RPBE predicts that cubic Ni3Si [Pm-3m, #221] (L1_2 structure, uniaxial tension along [100], all other stress components relaxed) (remark: the same calculation in r2SCAN missed its lab check; in r2SCAN an instability sets in before the peak) has an ideal tensile strength σ_ideal at the first Cauchy stress maximum of 35.7 GPa.
HSE06 on r2SCAN geometries predicts that Y2O3 [Ia-3] (bixbyite-type structure, in tension along [110], other stresses relaxed) (remark: the same calculation in r2SCAN missed its lab check) has an ideal strength in tension, estimated at the strain where the r2SCAN stress peaks of 18.7 GPa.
PBEsol gives cubic AlFe [Pm-3m, #221] (under [111] uniaxial tensile stress) (remark: the same calculation in r2SCAN missed its lab check; in r2SCAN an instability sets in before the peak) an ideal tensile strength σ_ideal at the first Cauchy stress maximum of 30.0 GPa.
HSE06 on r2SCAN geometries gives hexagonal ZnO [P63mc, #186] (wurtzite-type, stretched along [10-11] with transverse and shear stresses relaxed to zero) (remark: the same calculation in r2SCAN missed its lab check) an ideal strength in tension, estimated at the strain where the r2SCAN stress peaks of 24.8 GPa.
r2SCAN predicts that cubic BeSe [F-43m, #216] (under [110] uniaxial tensile stress) (remark: this method missed its lab check) has an ideal tensile strength σ_ideal at the first Cauchy stress maximum of 15.5 GPa and an ideal strength normalized by Young's modulus of 0.109.
RPBE gives cubic BeTe [F-43m, #216] (under [110] uniaxial tensile stress) (remark: the same calculation in r2SCAN missed its lab check) an ideal tensile strength σ_ideal at the first Cauchy stress maximum of 10.7 GPa.
HSE06 on r2SCAN geometries predicts that AlAs [F-43m] (under a constant hydrostatic tension of 2 GPa, in tension along [100], other stresses relaxed, stress and strain counted from the hydrostatic state) (remark: not checked against measurements; a rough estimate, from a coarse k-mesh) has an ideal strength in tension, estimated at the strain where the r2SCAN stress peaks of 24.1 GPa.
r2SCAN predicts that hexagonal Co [P63/mmc, #194] (relaxed [0001] tensile loading at a fixed hydrostatic pressure of 8 GPa, with the pressurized crystal as the stress and strain reference) (remark: not checked against measurements; this functional wrongly puts hcp cobalt above fcc, which may make its peak early; in PBEsol an instability sets in before the peak) has an ideal tensile strength σ_ideal at the first Cauchy stress maximum of 46.5 GPa and an ε_eng at peak tensile stress of 32.5 %.
RPBE predicts that an ordered alloy with Al substituting for 1 of 16 Mo atoms in Mo [Im-3m, #229] (neutral Mo15Al supercell, space group Pm-3m, uniaxial tension along [100], transverse stresses relaxed) (remark: not checked against measurements; earlier instabilities weren't tested) has an ideal tensile strength σ_ideal at the first Cauchy stress maximum of 23.5 GPa, an ε_eng at peak tensile stress of 12.5 % and a change in ideal tensile strength relative to the pure host of -14.3 %.
PBEsol gives hexagonal Re [P63/mmc, #194] (under [10-10] uniaxial tensile stress) (remark: the same calculation in r2SCAN missed its lab check; in r2SCAN the structure is unstable, or nearly so, even before it's strained; earlier instabilities weren't tested) an ideal tensile strength σ_ideal at the first Cauchy stress maximum of 48.5 GPa.
r2SCAN gives cubic SrF2 [Fm-3m, #225] (cubic fluorite phase, [100] tensile loading, zero lateral and shear stresses) (remark: this method missed its lab check; in r2SCAN an instability sets in before the peak) an ideal tensile strength σ_ideal at the first Cauchy stress maximum of 35.0 GPa and an ideal strength normalized by Young's modulus of 0.346.
PBEsol gives tetragonal Al3Nb [I4/mmm, #139] (D0₂₂, ideal tension in [111], relaxed transverse and shear stresses) (remark: the same calculation in r2SCAN missed its lab check; in r2SCAN an instability sets in before the peak) an ideal tensile strength σ_ideal at the first Cauchy stress maximum of 22.5 GPa.